Calculated properties

Within DFT-HSE06, a substitutional Cu impurity at the Ga site in GaN (in its lowest form at each charge) (remark: not checked against measurements) is found to have a lowest principal value of the defect elastic dipole, q = +1, Fermi energy at the valence-band maximum (expansion positive) of -0.5 eV, a middle eigenvalue of the elastic dipole tensor, charge state +1, E_F at the valence band maximum (positive for lattice expansion) of 1.7 eV and an elastic dipole tensor, max. principal value (q = +1, E_F at VBM, > 0 for expansion) of 1.7 eV.

Within DD-r²SCAN, a H interstitial next to a H interstitial in 3C-SiC (in its lowest form at each charge) (remark: the pair may not be bound; not checked against measurements) is found to have a lowest principal value of the defect elastic dipole, q = +2, Fermi energy at the valence-band maximum (expansion positive) of -1.3 eV, a middle eigenvalue of the elastic dipole tensor, charge state +2, E_F at the valence band maximum (positive for lattice expansion) of 10.3 eV and an elastic dipole tensor, max. principal value (q = +2, E_F at VBM, > 0 for expansion) of 11.4 eV.

The O self-interstitial in hexagonal La₂O₃ (space group P3̄m1, trigonal) (in its lowest form at each charge) was studied in DFT-r2SCAN (remark: not checked against measurements), where its lowest principal value of the defect elastic dipole, q = -2, Fermi energy at the valence-band maximum (expansion positive) equals 3.2 eV, its middle eigenvalue of the elastic dipole tensor, charge state -2, E_F at the valence band maximum (positive for lattice expansion) equals 12.5 eV and its elastic dipole tensor, max. principal value (q = -2, E_F at VBM, > 0 for expansion) equals 12.5 eV.

Within DFT-HSE06, interstitial Mg in wurtzite AlN (space group P63mc) (in the lowest form on its migration path) (remark: a rival form or path lies close; not checked against measurements) is found to have a lowest principal value of the defect elastic dipole, q = +2, Fermi energy at the valence-band maximum (expansion positive) of 7.7 eV, a middle eigenvalue of the elastic dipole tensor, charge state +2, E_F at the valence band maximum (positive for lattice expansion) of 7.7 eV and an elastic dipole tensor, max. principal value (q = +2, E_F at VBM, > 0 for expansion) of 19.9 eV.

Within DFT-PBEsol, a Cr interstitial in monoclinic HfO₂ (in the lowest form on its migration path) (remark: a rival form or path lies close; the supercell may bias an open shell's anisotropy; not checked against measurements) is found to have a lowest principal value of the defect elastic dipole, q = +3, Fermi energy at the valence-band maximum (expansion positive) of -4.6 eV, a middle eigenvalue of the elastic dipole tensor, charge state +3, E_F at the valence band maximum (positive for lattice expansion) of 9.8 eV and an elastic dipole tensor, max. principal value (q = +3, E_F at VBM, > 0 for expansion) of 19.3 eV.

A Zn-on-Ga antisite in InGaZnO₄ (space group P2/m, monoclinic) (with its cations ordered, in its lowest form at each charge) was studied in DFT-HSE06 (remark: not checked against measurements), where its lowest principal value of the defect elastic dipole, q = -1, Fermi energy at the valence-band maximum (expansion positive) equals 0.0 eV, its middle eigenvalue of the elastic dipole tensor, charge state -1, E_F at the valence band maximum (positive for lattice expansion) equals 3.1 eV and its elastic dipole tensor, max. principal value (q = -1, E_F at VBM, > 0 for expansion) equals 5.7 eV.

Within DFT-r2SCAN, a substitutional Al impurity at the Si site next to a N monovacancy in β-Si₃N₄ (space group P6₃/m, hexagonal) (in its lowest form at each charge) (remark: not checked against measurements) is found to have a lowest principal value of the force dipole tensor at defect charge q = 0 (positive when it dilates the crystal) of -3.6 eV, a second-largest principal component of the elastic dipole tensor for charge state 0 (positive if the defect expands the lattice) of 0.1 eV and a P_1 in the 0 charge state (elastic dipole principal values ordered P_1 ≥ P_2 ≥ P_3, positive for dilatation of the crystal) of 3.7 eV.

Br on O's site in bixbyite In2O3 (space group Ia-3) (in its lowest form at each charge) was studied in DFT-HSE06 (remark: the supercell may bias an open shell's anisotropy; not checked against measurements), where its lowest principal value of the defect elastic dipole, q = +2, Fermi energy at the valence-band maximum (expansion positive) equals 14.4 eV, its middle eigenvalue of the elastic dipole tensor, charge state +2, E_F at the valence band maximum (positive for lattice expansion) equals 17.2 eV and its elastic dipole tensor, max. principal value (q = +2, E_F at VBM, > 0 for expansion) equals 25.3 eV.

A substitutional F impurity at the O site in sapphire (Al₂O₃) (in its lowest form at each charge) was studied in DD-r²SCAN (remark: not checked against measurements), where its lowest principal value of the defect elastic dipole, q = -1, Fermi energy at the valence-band maximum (expansion positive) equals 3.0 eV, its middle eigenvalue of the elastic dipole tensor, charge state -1, E_F at the valence band maximum (positive for lattice expansion) equals 12.5 eV and its elastic dipole tensor, max. principal value (q = -1, E_F at VBM, > 0 for expansion) equals 22.8 eV.

Within DFT-r2SCAN, a substitutional N impurity at the O site next to an O monovacancy in quartz (SiO₂) (space group P3₂21, trigonal) (in its lowest form at each charge) (remark: not checked against measurements) is found to have a lowest principal value of the defect elastic dipole, q = -1, Fermi energy at the valence-band maximum (expansion positive) of -5.4 eV, a middle eigenvalue of the elastic dipole tensor, charge state -1, E_F at the valence band maximum (positive for lattice expansion) of 0.7 eV and an elastic dipole tensor, max. principal value (q = -1, E_F at VBM, > 0 for expansion) of 3.3 eV.

An O monovacancy next to an O monovacancy in monoclinic Ga₂O₃ (in its lowest form at each charge) was studied in DFT-HSE06 (remark: not checked against measurements), where its lowest principal value of the force dipole tensor at defect charge q = 0 (positive when it dilates the crystal) equals -19.9 eV, its second-largest principal component of the elastic dipole tensor for charge state 0 (positive if the defect expands the lattice) equals -2.3 eV and its P_1 in the 0 charge state (elastic dipole principal values ordered P_1 ≥ P_2 ≥ P_3, positive for dilatation of the crystal) equals 2.1 eV.

Within DFT-r2SCAN, a vacancy next to a F interstitial in Si (in its lowest form at each charge) (remark: the spin is unsure) is found to have a lowest principal value of the defect elastic dipole, q = -1, Fermi energy at the valence-band maximum (expansion positive) of -3.6 eV, a middle eigenvalue of the elastic dipole tensor, charge state -1, E_F at the valence band maximum (positive for lattice expansion) of -3.6 eV and an elastic dipole tensor, max. principal value (q = -1, E_F at VBM, > 0 for expansion) of 5.7 eV.